Calculated properties

Q: What does r²SCAN, for the best-conducting or the mean polarisation give for tetragonal NbNi6Te2 (I4mm) (remark: above a zero of ε1 at 0.60 eV that is too damped to count)?
A: The first plasmon energy Ep (best-conducting or mean polarisation) is 17.26 eV.

Task: estimate the r²SCAN result for cubic CoH3Y (Pm-3m).
Answer: atomic volume 8.5 Å3/atom

Task: estimate the r²SCAN result for monoclinic zirconium titanate (Pc).
Answer: density 5.23 g/cm3, E_compound − E_competing phases 8 meV/atom and E_coh 7.15 eV per atom
When ZrTiO4 (orthorhombic, Pbcn) is measured, the density is 5.06 g/cm³.

Task: estimate the r²SCAN result for orthorhombic BaS3Sn (Pnma).
Answer: εs 16.3